DFT results

TASK gives tetragonal Zn2SnSiAs4 [I-4] a calculated E_g^dir − E_g (TASK) of 0.03 eV.
r2SCAN predicts that orthorhombic Mg2CdS3 [Cmc21] has an electronic contribution to the dielectric constant of 4.23.
r2SCAN+rVV10 gives a (01-11) slab of trigonal Fe5Sn [P-3m1] a work function φ of 4.07 eV.
r2SCAN+rVV10 predicts that orthorhombic Ti3GeO8 [Cmmm] has a volume per atom of 10.1 Å^3/atom.
HSE06 predicts that orthorhombic Li2TiTeO6 [Pnn2] has a magnetization M of 0.00 μB/atom.
r2SCAN predicts that orthorhombic NaSrGaF6 [P212121] has a bulk modulus K of 43 GPa.
Meep, on r2SCAN gives orthorhombic LaNiCd [Cmcm] an extinction ratio of the wire grid at 248 nm of 17.6 dB and a wire-grid transmittance T at λ = 248 nm of 45 %.
r2SCAN gives orthorhombic Co3Ni5 [Cmmm] a highest magnetic moment on any atom of 2.03 Bohr magnetons, a saturation magnetization of 1.28 T, an absolute value of the spin polarization at E_F of 66 % and a FM stabilisation energy against the most favourable competing order of 97 meV per magnetic atom.
r2SCAN+rVV10 gives rhombohedral Li3MgGe [R3m] an intraband plasma frequency for a-axis polarisation of 4.33 eV, an intraband plasma frequency for b-axis polarisation of 4.33 eV, a ħω_p,c of 4.66 eV and a maximum plasma frequency over all directions of 4.66 eV.
DD-RSH-CAM with spin-orbit coupling predicts that MgCdSn2P4 [I-4] has a calculated smallest vertical gap relative to the band gap E_g, both from DD-RSH-CAM of 0.00 eV.
Experiment gives ZnMoO4 (P-1) a formation enthalpy of -1139.7 kJ/mol. r2SCAN+rVV10 predicts that β-ZnMoO4 has an E_form of -2.03 eV/atom.
r2SCAN gives sulvanite-type Cu3TaS4 [P-43m] a maximum directional lattice thermal conductivity at 300 K from the Boltzmann transport equation with r2SCAN of 4.93 W/m·K.
the Boltzmann equation for a metal (r2SCAN, scaled by Ziman's formula, with PBEsol's spin-orbit correction) gives Zr2PtSi2 [Immm] a phonon-limited electrical resistivity at 77 K from the Ziman formula of 3.17 μΩ-cm.
r2SCAN+rVV10 predicts that trigonal Ca4Ta2O9 [P-3c1] has a volume per atom of 13.3 Å^3/atom.
HSE06 gives TaMo2O6 [P42/mnm] an electronic contribution to the dielectric constant of 8.00, a lowest Γ-point optical vibrational wavenumber of 80 cm⁻¹ and a max. Gamma-point phonon frequency (incl. LO/TO splitting) of 823 cm⁻¹.
r2SCAN gives NdGaO3 [Pnma] (temperature: 300, carriers: electrons, doping: 19) a longitudinal elastic modulus (AMSET input) of 305 GPa.
HSEsol gives tetragonal CdBe4Te5 [I-4m2] a volume per atom of 24.1 Å^3/atom.
AMSET without the carriers' screening of phonons (r2SCAN's bands fitted to HSE06's, with spin-orbit coupling) gives orthorhombic Ba3AlP3 [Cmce] (temperature: 600, bands: hse06, carriers: holes, doping: 19) an AMSET thermopower at 600 K for 10¹⁹ cm⁻³ hole doping of 456 uV/K, a p-type PF_max (AMSET, 600 K) of 4.0 μW/(cm K²), a doping-optimised p-type AMSET power factor along the most favourable axis at 600 K of 6.4 μW/(cm K²), a thermoelectric power factor (PF) anisotropy ratio, best/worst axis, with hole doping optimized for the best axis (AMSET, T = 600 K) of 11.1 and a peak p-type ZT at 600 K with an assumed lattice thermal conductivity of 0.22.
r2SCAN+rVV10 gives monoclinic Cd3Se2S [Cc] a maximum directional lattice thermal conductivity at 300 K from the Boltzmann transport equation with r2SCAN of 5.30 W/m·K.
r2SCAN+rVV10 gives monoclinic Bi3ScSe6 [P21/m] a ρ_calc of 6.95 g cm⁻³, an energy relative to competing phases of 85 meV/atom and a cohesive energy per atom of 3.54 eV/atom.
r2SCAN+rVV10 predicts that monoclinic AuBr2 [C2/m] has a bulk modulus K of 20 GPa.
r2SCAN+rVV10 predicts that Sc9Mg3O2 [P-3m1] has a ρ_calc of 3.07 g cm⁻³, an energy relative to competing phases of 37 meV/atom, a cohesive energy per atom of 4.44 eV/atom and a total DOS at the Fermi energy of 0.82 per eV per atom.
Boltzmann equation in the hybrid HSE06 predicts that trigonal YOF has a relative weight of the Wigner coherence term in κ_lat at 300 K (BTE with the HSE06 hybrid functional) of 6.41 %, a lattice thermal conductivity anisotropy ratio κ_max/κ_min at 300 K (BTE, HSE06) of 1.52, a min. principal κ_L (300 K, BTE, HSE06) of 4.62 W/m·K, a mean fractional phonon linewidth ⟨Γ/ω⟩ at T = 300 K from HSE06 of 3.1 % and an orientationally averaged κ_ph at T = 300 K from the BTE with HSE06 force constants of 6.24 W/m·K.
HSE06, on the structure from r2SCAN, of the electrons alone, at long wavelengths gives K2ZnO2 [Ibam] a HSE06 birefringence of 0.099 and a HSE06 refractive index of 1.705.
r2SCAN+rVV10 predicts that rhombohedral InGeSe [R-3m] has a volume per atom of 27.3 Å^3/atom.
r2SCAN gives tetragonal Fe4Ni15Ge [P4/mmm] a volume per atom of 10.9 Å^3/atom.
r2SCAN gives rhombohedral Gd4SiS3 [R-3m] a shear modulus of 51 GPa and a Young modulus of 126 GPa.
Boltzmann equation in r2SCAN, with Pt's mass set to 54.9 predicts that Y2Pt2O7 [Fd-3m] (temperature: 300, grain: 20, mass of: Pt, mass: 54.9) has a mean phonon thermal conductivity κ_ph for 20 nm grains at 300 K from the Boltzmann transport equation with r2SCAN force constants and an altered mass for one atomic species of 4.08 W/m·K.
r2SCAN+DMFT at 600 K with no U on the anions, paramagnetic, from the conductivity under 0.5 eV predicts that ScTi9N9 [P-1] has a ħω_p (DMFT, σ(ω) integrated from 0 to 0.5 eV) of 4.79 eV.
HSE06 gives Sr2GdRuO6 [P21/c] a calculated E_gap of 2.40 eV.
r2SCAN predicts that orthorhombic TcIr3Al4 [Pmmm] (remark: the magnetic order is undecided) has a highest magnetic moment on any atom of 0.62 Bohr magnetons, a saturation magnetization of 0.08 T, an absolute value of the spin polarization at E_F of 30 % and a FM stabilisation energy against the most favourable competing order of 0.0 meV per magnetic atom.
HSE06 gives rhombohedral Sr2O(CN2) [R-3m] a calculated E_gap of 4.90 eV.